Within r2SCAN+rVV10, Sb₂TeSe₂(0001) on top of Cd₂GeAs₄(100) is found to have a work of separation W_sep of 0.365 J m-2, a shortest interatomic distance across the interface of 3.19 Å and an interface dipole of -0.327 eV.
Within r2SCAN+rVV10, Fm-3m La(111) on P6222 NbSi2(10-10), fit 3 is found to have a work of separation W_sep of 3.13 J m-2, a shortest interatomic distance across the interface of 2.83 Å and a Φ(La) − Φ(NbSi₂) of -1.06 eV.
Fm-3m CoSi2(111) on Fm-3m ScN(100) was studied in r2SCAN+rVV10 (remark: this method failed a lab check: work of separation), where its work of separation W_sep equals 1.79 J m-2.
Sr₂TiO₄(001) on top of MgO(100) was studied in r2SCAN+rVV10, where its work of separation W_sep equals 0.617 J m-2, its shortest interatomic distance across the interface equals 2.27 Å and its interface dipole equals -1.00 eV.
Pm-3m SrMg(100) on Fm-3m TaN(100), fit 2 was studied in r2SCAN+rVV10, where its work of separation W_sep equals 1.77 J m-2, its shortest interatomic distance across the interface equals 2.08 Å and its Φ(SrMg) − Φ(TaN) equals 0.246 eV.
Pm-3m SrTiO3(110) on F-43m SiGe(110) was studied in r2SCAN+rVV10, where its work of separation W_sep equals 1.80 J m-2, its shortest interatomic distance across the interface equals 1.71 Å and its interface dipole equals -1.23 eV.
Within r2SCAN+rVV10, SbI₃(0001) on top of Ge₄As₂Te₇(0001) is found to have a work of separation W_sep of 0.272 J m-2, a shortest interatomic distance across the interface of 4.06 Å and an interface dipole of 0.00128 eV.
Au(100) on top of RbCaF₃(100) was studied in r2SCAN+rVV10 (remark: this method failed a lab check: work of separation), where its work of separation W_sep equals 0.461 J m-2.